Simulation summary

r2SCAN predicts that a (11-20)-oriented film of MgP2Zn2 (about 8 Å thick (on the ordered crystal's own axes), with Be for the outermost Zn) has an ionization energy of 5.13 eV.
HSE06 predicts that the SeTe2Zn3(010) surface in Cc (6.3 Å film) has an ionization energy of 5.78 eV.
HISS gives a 2D slab of Se2Te in C2 (1 layer) an ionization energy of 6.25 eV.
HSEsol predicts that the MgS2SeZn2(100) surface in Imm2 (11.7 Å film) has an ionization energy of 6.62 eV.